Calculated properties

potassium phosphide K3P11 (Pbcn, No. 60) / DFT-HSE06 / calculated min. direct gap: 2.64 eV / calculated energy gap including spin-orbit interaction: 2.59 eV
barium lanthanum copper germanide BaLaCu2Ge2 (P-3m1, No. 164) / DFT-r2SCAN / minimum Cu–Ge interatomic distance: 2.47 Å / minimum La–Ge interatomic distance: 3.23 Å / minimum Ba–Cu interatomic distance: 3.50 Å
silver copper selenide Ag6CuSe4 (I-42m, No. 121) / DFT-r2SCAN / electronic density of states at the Fermi level N(EF): 0.30 per eV per atom
Sr-Pd-Ga-Sn compound Sr2Pd4Ga3Sn (P-4m2, No. 115) / DFT-r2SCAN / total DOS at the Fermi energy calculated with SOC: 0.44 per eV per atom
GdGe3H2K3O10 (Pnma, No. 62) / DFT-r2SCAN / V/N: 15.0 Å3/atom
rubidium sodium indium bromide Rb2NaIn3Br6 (C2/m, No. 12) / r2SCAN+rVV10 / electric field gradient (EFG) Vzz at rubidium nuclei: -1.22 ×10²¹ V/m² / ηQ(Rb): 0.79 / magnitude of CQ(Rb): 3.93 MHz / maximum rubidium nuclear quadrupole resonance (NQR) frequency: 2.16 MHz / electric field gradient (EFG) Vzz at sodium nuclei: 0.54 ×10²¹ V/m² / ηQ(Na): 0.30
Ba-Ni-Rh compound BaNi2Rh (R3m, No. 160) / DFT-r2SCAN / average atomic basin volume of barium from Bader analysis: 28.4 Å3 / average atomic basin volume of nickel from Bader analysis: 16.8 Å3 / average atomic basin volume of rhodium from Bader analysis: 21.8 Å3
Y(SeO3)F (P-1) / DFT-r2SCAN / effective hole mass along a direction tilted 8° from the normal to the b–c plane: 1.1 mₑ / hole eff. mass (20° from [011]): 3.2 mₑ / hole eff. mass (14° from [01−1]): 14 mₑ
CaCuPdF6 (P42nm) / DFT-r2SCAN / V/N: 13.6 Å3/atom
cesium cobalt selenide CsCo2Se3 (Cmcm, No. 63) / r2SCAN+rVV10 / average net Bader charge per Cs atom: 0.81 e / average net Bader charge per Co atom: 0.64 e / average net Bader charge per Se atom: -0.70 e
OSeSr2 (P21/c, No. 14) / r2SCAN+rVV10 / calculated bandgap energy: 3.66 eV
scandium nickel rhodium silicide Sc2Ni3RhSi4 (P-4m2, No. 115) / DFT-r2SCAN / worst-axis ρ0λ: 17.1 ×10⁻¹⁶ Ω m²